DFT results

formula & case & theory & remark & absolute IR intensity A per cell (E-field perpendicular to the surface) [km/mol] \\
\hline
α-cristobalite SiO2(101) with a single-silanol density of 4.9 nm⁻² & band of the rock of CH3 bonded to N (mixed with the antisymmetric N-C stretch of CH3 bonded to N; torsion of OH bonded to Si; the 2nd highest in wavenumber of 3 such; 8 modes per cell) at the reacting site after the step Zr-O-H* + Hf(NMe2)4 → Zr-O-Hf(NMe2)3* + HNMe2 (earlier: ZrCl4 binds at O-H and loses Cl as HCl, then H2O replaces the grafted group's Cl with OH, releasing HCl (three times)), 1.6 nm² cell & rev-vdW-DF2 & not checked against measurements; the product may have lower forms & 12 \\
clean p(2×2)-reconstructed Si(100) surface with asymmetric dimers & band of the Si-N stretch of N bonded to two C and Si (mixed with the symmetric N-C stretch of CH3 bonded to N; one mode per cell) at the reacting site after the step SiMe3(NMe2) → SiMe3* + NMe2*, 1.2 nm² cell & rev-vdW-DF2 & not checked against measurements; the product may have lower forms & 3.7 \\
amorphous InGaZnO4 surface model (OH coverage = 6.9 nm⁻²) & band of the bend of OH bonded to Ga (one mode per cell) at the reacting site before the step O-H* + O-SiMe2(NMe2)* → (O)2SiMe2* + HNMe2 (earlier: SiMe2(NMe2)2 binds at O-H and loses NMe2 as HNMe2), 1.2 nm² cell & DFT-PBEsol & not checked against measurements; one small patch, and a learned potential made the glass & 11 \\